Within r²SCAN, Lu<sub>8</sub>Hf<sub>6</sub>O<sub>23</sub> (P1) (non-spin-polarized) is found to have a mean atomic volume of 12.8 A^3/atom.
Within a learned potential, on a structure that the potential relaxed and DFT didn't, AuW<sub>2</sub>N<sub>3</sub> (P-3m1) is found to have a mean atomic volume of the structure optimised with a machine-learned potential and not with DFT of 11.16 A^3/atom, a MLFF formation energy E<sub>form</sub> of the MLFF-optimised structure without DFT re-optimisation of -0.127 eV atom⁻¹ and a ΔE<sub>MLIP</sub> vs. competing phases (MLIP-relaxed, not DFT-relaxed) of 186 meV/atom.
The (210) face of pyrite iridium ditelluride was studied in r2SCAN+rVV10, where its surface energy σ equals 0.76 J/m^2.
Fe<sub>2</sub>Co<sub>3</sub>Pd<sub>6</sub>Sn (P4/mmm) was studied in r²SCAN, where its incompressibility equals 181 GPa.
The (301) face of tetragonal pentamolybdenum trisilicide (I4/mcm) was studied in r²SCAN, where its work function equals 4.42 eV.
CsCu<sub>7</sub> (C2/m) was studied in r2SCAN+rVV10, where its total magnetic moment per atom equals 0.00 Bohr magnetons per atom.
The (11-20) surface of Mn3Co2As5 (P63/mmc) (slab: large) was studied in RPBE, where its energy of hydrogen adsorption with the revised Perdew–Burke–Ernzerhof (RPBE) functional equals -0.16 eV, its energy of sulfur adsorption with the revised Perdew–Burke–Ernzerhof (RPBE) functional equals -0.76 eV and its RPBE adsorption energy of H relative to that of S equals 0.59 eV.
Within r2SCAN+rVV10, NaAgGeSeS<sub>2</sub> (Cc) is found to have a formation energy from the elements of -0.61 eV atom⁻¹.
Within r2SCAN, with faces that a learned potential relaxed and DFT didn't, Gd2GaTaO7 (Imma) (face: (0 0 1)) is found to have an energy of formation of a 5 nm nanocrystal based on surface slabs optimised with an ML potential instead of DFT of -3.074 eV atom⁻¹.
Within DD-r2SCANH with spin-orbit coupling, Ca<sub>3</sub>CdSe<sub>4</sub> (Pm-3m) is found to have a computed band gap of 0.79 eV.
TlYS2 (R-3m) was studied in r2SCAN+rVV10, where its shear modulus of elasticity equals 30 GPa and its Young's modulus equals 76 GPa.
Within r2SCAN+rVV10, rock-salt ErSb (Fm-3m) is found to have a shear modulus of elasticity of 44 GPa and a Young's modulus of 109 GPa.
W<sub>4</sub>CoNi<sub>4</sub>Pt<sub>3</sub> (Pmm2) was studied in r²SCAN, where its incompressibility equals 281 GPa.
Within r²SCAN, the (110) face of LiAg<sub>2</sub>VO<sub>4</sub> (I-42m) is found to have a surface energy σ of 0.49 J/m^2.
zinc oxide (ZnO) (Pm-3n) was studied in GGA-PBEsol, where its incompressibility equals 116 GPa. Experimentally, ZnO (hexagonal, P63mc) has a bulk modulus of 143 GPa (polycrystal, 293 K).
Within HSE, Au<sub>2</sub>SiS<sub>3</sub> (Fmmm) is found to have a computed minimum direct energy gap of 2.40 eV.
Fe<sub>2</sub>MoO<sub>6</sub> (P4<sub>2</sub>/mnm) was studied in r2SCAN+U, where its total magnetic moment per atom equals 0.00 Bohr magnetons per atom.
Ag<sub>7</sub>NiAl<sub>8</sub>Te<sub>15</sub>I (P1) was studied in r²SCAN, where its mean atomic volume equals 30.2 A^3/atom.
Y3InAs2Te2 (P63/mmc) was studied in r²SCAN, where its mean atomic volume equals 28.7 A^3/atom.
Within r2SCAN+rVV10, Sr<sub>5</sub>N<sub>3</sub> (C2/m) is found to have a crystal density of 3.86 g/cm3, a cohesion energy of 3.69 eV atom⁻¹ and a density of states at the Fermi level of 0.205 per eV per atom.
Within the study of a defect (r2SCAN, against HSE06's band edges), an In atom occupying a Ge lattice site in Ge<sub>5</sub>As<sub>4</sub> (P2<sub>1</sub>/m) is found to have a ΔE<sub>f</sub> of the defect at midgap under optimal growth conditions for its formation of 0.81 eV.
Ca<sub>2</sub>BN<sub>2</sub>H (P4/nmm) was studied in DD-r2SCANH, where its computed band gap equals 3.08 eV.
Within r²SCAN, HfAs2O7 (Pa-3) is found to have a crystal density of 4.34 g/cm3, a formation energy ΔE<sub>cp</sub> relative to the most competing phases of 41 meV/atom and a cohesion energy of 5.23 eV atom⁻¹.
HgSb<sub>2</sub>O<sub>6</sub> (P-31m) was studied in r2SCAN+rVV10, where its shear modulus of elasticity equals 37 GPa and its Young's modulus equals 101 GPa.